Simulation summary

Within HSE06 at r²SCAN's lattice, Cl on O's site in monoclinic ZrO2 (space group P21/c) (charge 0, at a 3-fold site of O, C1 symmetry) is found to have a ⟨d(Cl–Zr)⟩ over 2 Zr neighbors of the defect Cl of 2.432 Å.